Calculations on a single F-for-Cu substitution 3.5 Å under the terminating Al plane of θ-CuAl₂(001) (F does not stay on-site when relaxed) with rev-vdW-DF2 yield a vertical position of F above the clean surface's outermost atoms of -3.38 Å, a shift of F from its lattice site of 1.47 Å, a r(F–nearest Al) of 1.83 Å, a QTAIM charge of F of -1.03 e and a maximum host-atom displacement Δr_max of 0.35 Å.

Calculations on one Ta atom on free-standing monolayer h-BN with a six-atom hole (one ring) whose 6 rim atoms each carry one H with HSE06+rVV10 on r2SCAN+rVV10 geometries (remark: the same calculation in r2SCAN+rVV10 missed its lab check) yield a relative energy of the permeation transition state (reference: isolated atom) of -1.18 eV and a ΔE_TS for passing through the sheet (ref. adatom on pristine sheet) of -0.50 eV.

Calculations on the Si interstitial (Siᵢ) in m-HfO₂ with DD-RSH-CAM yield a nearest-neighbour distance d_NN of Si (neighbour: O), charge +4 of 1.68 Å, a nearest-neighbour distance d_NN of Si (neighbour: O), charge +2 of 1.65 Å and a nearest-neighbour distance d_NN of Si (neighbour: O), charge 0 of 1.77 Å.

Calculations on an O atom (bonded to 1 Ga and 3 Zn at 1.84 to 2.05 Å) in amorphous InGaZnO₄ (a-InGaZnO₄) (non-defective cell, melt-quench realization 8) with r2SCAN (remark: such values missed their lab check; a learned potential made the glass) yield an oxygen-17 quadrupolar coupling C_Q of -2.44 MHz and an asymmetry η_Q of the quadrupole coupling tensor of 0.59.

Calculations on an O atom (bonded to 3 Al at 1.78 to 1.82 Å; 2.7 Å from the defect's centre; 3.8 Å into the amorphous Al2O3 from the electrode's outer plane) at an O vacancy (3.9 Å into the amorphous Al2O3 from the electrode's outer plane) in a stack of amorphous Al2O3 between TiN(001) electrodes with 5.2 more O per nm² with PBEsol ΔSCF on r2SCAN geometries (remark: atoms' shifts narrowly missed their lab check; one small model of the interface; the stack has a lower, rebuilt form; the oxide's binding energies are probably too high) yield an O 1s core-electron binding energy (CEBE) from the Fermi level, with one-line calibration to experiment of 531.78 eV.

With a collision-limit estimate on ωB97M-V//PBE0-D3(BJ), we obtain for the gas-phase reaction Fe(C2H4)(CO)4 → Fe(C2H4)(CO)3 + CO (remark: not checked against measurements; unsure, as CCSD(T) disagrees; a ground state's spin is unsure) a log10(k∞,max/s⁻¹) at 200 °C of 6.0, a log10(k∞,max/s⁻¹) at 300 °C of 8.4 and a log10(k∞,max/s⁻¹) at 400 °C of 10.1.

Calculations on the aqueous oxidation of the Si-Si bond of SiH2(OH)-Si(SiH3)(GeH3)2 (a cluster model of SiGe) by HO2⁻ (reactants plus 3 explicit H2O, etchant conc. 1 M, multistep oxidative route) with LC-ωPBE-D3(BJ)/SMD//B3LYP-D4 (remark: this method missed its lab check; the change with temperature is unreliable) yield a decadic logarithm of the Eyring–Polanyi rate per bond in s⁻¹ at 80 °C with etchant at 1 mol dm⁻³ of 3.7.

With rev-vdW-DF2//r2SCAN+rVV10, we obtain for the reaction Hf(NMe2)4 → C8H23HfN4* + H* (by C-H scission; Hf(NMe2)4 = tetrakis(dimethylamido)hafnium) at a full inhibitor layer of pyridine (bound by pyridine → C5H4N* + ½ H2; 4.7 per nm²) on W(110) (clean surface) (supercell area of 1.48 nm²) (remark: not checked against measurements; the inhibitors move aside, over an unknown barrier) a transition-state energy relative to the separated reactants of 1.77 eV, an E_a from the adsorbed state of 2.34 eV, a ΔE_TS = E_TS(with inhibitor) − E_TS(without inhibitor), best site on each surface of 4.81 eV and an energy change of reaction from isolated reactants to adsorbed products of 0.92 eV.

With r2SCAN+rVV10, we obtain for the reaction Ta-O + NH3 → Ta-NH2 + H-O of one molecule with one Ta-O bond in non-crystalline Ta₂O₅ (bare site, one typical 2.07 Å bond, target Ta with 6 O neighbors, leaving O with 3 Ta neighbors, angles to the bond 106° and 106°) (remark: a learned potential made the glass) an atoms-in-molecules (AIM) charge on the Ta undergoing attack of 2.95 e and a q_Bader(leaving O) of -1.24 e.

Calculations on WF₂⁻ formation by electron attachment to gas-phase WF₂Cl with loss of a neutral chlorine atom with r2SCAN-D4//ωB97X-D3(BJ) (remark: not checked against measurements; a ground state's spin is unsure) yield a thermochemical threshold E_th(0 K) of 3.38 eV.

With r2SCAN-D4/SMD//B3LYP-D4, we obtain for the breaking of the Si–Cl bond in Si(OH)₃-Cl by aqueous HF₂⁻ (microsolvated by 3 extra waters, 1 mol/L etchant, direct reaction without forming an adduct, not the most favorable path found) (remark: this method missed its lab check) a Gibbs free energy barrier at 25 °C (largest rise from the reactants or any preceding minimum) of 35.8 kJ mol⁻¹.

With RPBE on rescaled rev-vdW-DF2 geometries, we obtain for W in place of one Si atom 4.2 Å below the Ru/Si-terminated CsCl-type RuSi(110) surface (remark: the same calculation in rev-vdW-DF2 missed its lab check on pure metals) a ΔE_sub (W from W(s), Si to Si(s)) of 2.08 eV.

Calculations on the aqueous-phase reaction between H₂O and SiH(SiH₃)₂(SiH₂OH) forming SiH₂(OH)₂ and SiH₂(SiH₃)₂ (1 M undissociated species in pure water, implicit solvent only) with DLPNO-CCSD(T)/CBS//B3LYP-D4 plus ωB97M-V/SMD solvation (remark: checked against only a few measurements) yield a free-energy change ΔG from reactants to products at 25 °C of -104.7 kJ mol⁻¹.

With B2GP-PLYP-D3(BJ)//ωB97X-D3(BJ), we obtain for the gas-phase dissociative electron attachment e⁻ + WSCl3 → WSCl2 + Cl⁻ (remark: not checked against measurements; a ground state's spin is unsure) a thermochemical threshold E_th(0 K) of 0.49 eV.

With PBEsol, we obtain for Si substituting for Cu (Si_Cu) in monoclinic CuAl in C2/m, no. 12 (Cu sublattice 4i, first neighbor Al, first-neighbor distance 2.49 Å, cell choice β = 125°) (remark: not checked against measurements) a ΔE_f relative to the most stable Si site (Cu-rich limit set by E_f = 0 for a native defect) of 0.94 eV, a ΔE_f relative to the most stable Si site (Al-rich limit set by E_f = 0 for a native defect) of 0.16 eV and a ΔE_f relative to the most stable Si site (midpoint chemical potentials) of 0.47 eV.

Calculations on a metal with a share of the trapped electrons at an O vacancy (charge 0) in amorphous In-Ga-Zn oxide (In:Ga:Zn = 1:1:2) with LAK ΔSCF on r2SCAN geometries (remark: not checked against measurements; a learned potential made the glass; some sites may ionize in a larger cell; most sites include a lasting rearrangement of the glass) yield a Zn 2p core-level shift (CLS) averaged over 5 Zn sites and referenced to the mean Zn binding energy in the defect-free film of -0.18 eV, a minimum Zn 2p core-level binding-energy shift over 5 Zn sites (relative to the Zn mean in the defect-free film) of -0.54 eV, a Zn 2p core-level shift (CLS) from the mean Zn 2p BE of the defect-free film, maximum across the 5 sites that are Zn of 0.30 eV and a 1σ spread of the Zn 2p core-level binding-energy shift over 5 sites where that atom is Zn of 0.37 eV.

With harmonic transition-state theory on optB88-vdW//rev-vdW-DF2, we obtain for the reaction chd* → cyclo[CH2CHCHCHCHCH]* + H* on Rh(111) (chd: 1,3-cyclohexadiene) (remark: the same calculation in rev-vdW-DF2 missed its lab check on barriers; the saddle is mainly another motion than the bond's breaking) a 200 °C forward rate constant, log10(k/s⁻¹) of 9.9, a 300 °C forward rate constant, log10(k/s⁻¹) of 10.4, a 400 °C forward rate constant, log10(k/s⁻¹) of 10.8, a log10 of the reverse rate constant in s⁻¹ at 300 °C, per site at unit coverages of 4.8 and a log10 γ at 300 °C, γ = reaction probability per gas-surface collision of 0.0.

Calculations on the gas-phase reaction InMe2(O2CH) → InMe2 + O2CH with r2SCAN-D4//PBE0-D3(BJ) (remark: not checked against measurements) yield a bond strength as the dissociation enthalpy at T = 298 K of 414.1 kJ mol⁻¹.

With B3LYP-D4/C-PCM with no outer waters, we obtain for aqueous [NbO(O2)2(OH)]²⁻ (roughly pentagonal pyramidal, singlet, ligand bound by 4 O; ligand, in any protonation state: peroxide) a bond length r(O-H) at the H bearing the most positive charge of 0.969 Å, a vibrational zero-point energy of 67.9 kJ mol⁻¹ and a CN(Nb) of 6.

With HSE06, we obtain for a Hf–vacancy defect pair (Hf_Ga–V_Ga) in hexagonal GaN (in the energetically most favorable arrangement on its migration route) (remark: a rival form or path lies close; not checked against measurements) a min eig(P_ij), elastic dipole tensor, q = -2, E_F − E_VBM = 0 (positive for expansion) of 4.0 eV, an intermediate principal double-force moment of the defect (elastic dipole, positive = expansive), charge -2, Fermi level at the top of the valence band of 13.1 eV and a highest elastic dipole principal value for the defect with charge -2, Fermi level at the top of the valence band (expansion positive) of 14.4 eV.

Calculations on O-site N with added H close to the a-HfO₂/a-In₃GaZn₂O₈ interface (in the amorphous In₃GaZn₂O₈, 6.4 Å away from interface 1) with r2SCAN (remark: one site in one model; not checked against measurements) yield a binding energy of H relative to a free H atom (positive if bound), charge state 0 before and after binding of 4.22 eV and a binding energy of H relative to a free H atom (positive if bound), Fermi level at the CBM of amorphous In₃GaZn₂O₈ of 3.96 eV.

With PBEsol (partly with r2SCAN force constants) + T-matrix and Boltzmann transport, we obtain for Si substituting for Ga (Si_Ga) in corundum-type Ga₂O₃ (net charge +1 per defect, number density 1 x 10^20/cm^3, scattering by free charge carriers excluded) (remark: the same calculation in r2SCAN missed its lab check on dopants that give free carriers; the defect's scattering is probably a little low) a lattice thermal conductivity perpendicular to the c axis at 300 K of 14.3 W m-1 K-1 and a c-axis lattice thermal conductivity κ_L at 300 K of 14.8 W m-1 K-1.

Calculations on gaseous HfCl(OMe)3 (name: chlorotrimethoxohafnium) with PBE0-D3(BJ)//ωB97X-D3(BJ) (remark: not checked against measurements) yield a VIE of 9.57 eV and an adiabatic ionisation potential (AIP) of 9.40 eV.

With PBE0-D3(BJ)//ωB97X-D3(BJ), we obtain for the YCl₃⁺ + H₂O + 2e⁻ channel in electron ionization of gas-phase YCl₃(OH₂) (remark: not checked against measurements) a thermochemical threshold E_th(0 K) of 11.55 eV.